DFT results

Zr3Al2 (P42/mnm)
functional: r²SCAN
remark: metallic, and in good metals electrons carry most of the heat
electronic part of the thermal conductivity at room temperature derived from the electrical resistivity via the W–F law: 6.2 W/(m K)
Pugh ratio (K/G): 1.62
speed of sound (longitudinal): 6.17 km s⁻¹
transverse elastic wave velocity v_t: 3.59 km s⁻¹
average speed of sound: 3.99 km s⁻¹
Debye temperature (Θ_D): 434 K
glass limit of κ_lat: 0.99 W/(m K)

La2PtAuAl6 (P4mm)
functional: r²SCAN
remark: metallic, and in good metals electrons carry most of the heat
electronic part of the thermal conductivity at room temperature derived from the electrical resistivity via the W–F law: 28 W/(m K)
Pugh ratio (K/G): 1.85
speed of sound (longitudinal): 4.93 km s⁻¹
transverse elastic wave velocity v_t: 2.76 km s⁻¹
average speed of sound: 3.08 km s⁻¹
Debye temperature (Θ_D): 334 K
glass limit of κ_lat: 0.77 W/(m K)

VW2B2 (P4/mbm)
functional: r²SCAN
remark: metallic, and in good metals electrons carry most of the heat
electronic part of the thermal conductivity at room temperature derived from the electrical resistivity via the W–F law: 39 W/(m K)
Pugh ratio (K/G): 1.46
speed of sound (longitudinal): 6.87 km s⁻¹
transverse elastic wave velocity v_t: 4.11 km s⁻¹
average speed of sound: 4.55 km s⁻¹
Debye temperature (Θ_D): 612 K
glass limit of κ_lat: 1.7 W/(m K)

alpha-V3S
functional: r²SCAN
remark: metallic, and in good metals electrons carry most of the heat
electronic part of the thermal conductivity at room temperature derived from the electrical resistivity via the W–F law: 3.9 W/(m K)
Pugh ratio (K/G): 2.06
speed of sound (longitudinal): 7.55 km s⁻¹
transverse elastic wave velocity v_t: 4.10 km s⁻¹
average speed of sound: 4.58 km s⁻¹
Debye temperature (Θ_D): 587 K
glass limit of κ_lat: 1.6 W/(m K)

TaAgAu (P4/nmm)
functional: r²SCAN
remark: metallic, and in good metals electrons carry most of the heat
electronic part of the thermal conductivity at room temperature derived from the electrical resistivity via the W–F law: 69 W/(m K)
Pugh ratio (K/G): 5.19
speed of sound (longitudinal): 3.54 km s⁻¹
transverse elastic wave velocity v_t: 1.39 km s⁻¹
average speed of sound: 1.57 km s⁻¹
Debye temperature (Θ_D): 180 K
glass limit of κ_lat: 0.52 W/(m K)

Ca2LaAl9 (R-3m)
functional: r²SCAN
remark: metallic, and in good metals electrons carry most of the heat
electronic part of the thermal conductivity at room temperature derived from the electrical resistivity via the W–F law: 22 W/(m K)
Pugh ratio (K/G): 1.64
speed of sound (longitudinal): 6.30 km s⁻¹
transverse elastic wave velocity v_t: 3.65 km s⁻¹
average speed of sound: 4.05 km s⁻¹
Debye temperature (Θ_D): 441 K
glass limit of κ_lat: 1.0 W/(m K)

YCuIn2 (I4/mmm)
functional: r²SCAN
remark: metallic, and in good metals electrons carry most of the heat
electronic part of the thermal conductivity at room temperature derived from the electrical resistivity via the W–F law: 46 W/(m K)
Pugh ratio (K/G): 1.63
speed of sound (longitudinal): 4.19 km s⁻¹
transverse elastic wave velocity v_t: 2.43 km s⁻¹
average speed of sound: 2.70 km s⁻¹
Debye temperature (Θ_D): 289 K
glass limit of κ_lat: 0.65 W/(m K)

ScWC2 (R-3m)
functional: r²SCAN
remark: metallic, and in good metals electrons carry most of the heat
electronic part of the thermal conductivity at room temperature derived from the electrical resistivity via the W–F law: 10 W/(m K)
Pugh ratio (K/G): 1.37
speed of sound (longitudinal): 7.51 km s⁻¹
transverse elastic wave velocity v_t: 4.56 km s⁻¹
average speed of sound: 5.04 km s⁻¹
Debye temperature (Θ_D): 673 K
glass limit of κ_lat: 1.9 W/(m K)

MgTaPt2 (P4/mmm)
functional: r²SCAN
remark: metallic, and in good metals electrons carry most of the heat
electronic part of the thermal conductivity at room temperature derived from the electrical resistivity via the W–F law: 76 W/(m K)
Pugh ratio (K/G): 1.84
speed of sound (longitudinal): 4.44 km s⁻¹
transverse elastic wave velocity v_t: 2.49 km s⁻¹
average speed of sound: 2.77 km s⁻¹
Debye temperature (Θ_D): 329 K
glass limit of κ_lat: 0.83 W/(m K)

LaNi4P3 (P4/mmm)
functional: r²SCAN
remark: metallic, and in good metals electrons carry most of the heat
electronic part of the thermal conductivity at room temperature derived from the electrical resistivity via the W–F law: 18 W/(m K)
Pugh ratio (K/G): 3.67
speed of sound (longitudinal): 5.24 km s⁻¹
transverse elastic wave velocity v_t: 2.34 km s⁻¹
average speed of sound: 2.64 km s⁻¹
Debye temperature (Θ_D): 322 K
glass limit of κ_lat: 0.92 W/(m K)

Y2GeSi2 (Immm)
functional: r²SCAN
remark: metallic, and in good metals electrons carry most of the heat
electronic part of the thermal conductivity at room temperature derived from the electrical resistivity via the W–F law: 27 W/(m K)
Pugh ratio (K/G): 1.48
speed of sound (longitudinal): 5.65 km s⁻¹
transverse elastic wave velocity v_t: 3.37 km s⁻¹
average speed of sound: 3.73 km s⁻¹
Debye temperature (Θ_D): 404 K
glass limit of κ_lat: 0.91 W/(m K)

Sc3Rh2In3 (P-62m)
functional: r²SCAN
remark: metallic, and in good metals electrons carry most of the heat
electronic part of the thermal conductivity at room temperature derived from the electrical resistivity via the W–F law: 28 W/(m K)
Pugh ratio (K/G): 2.36
speed of sound (longitudinal): 4.66 km s⁻¹
transverse elastic wave velocity v_t: 2.43 km s⁻¹
average speed of sound: 2.71 km s⁻¹
Debye temperature (Θ_D): 299 K
glass limit of κ_lat: 0.72 W/(m K)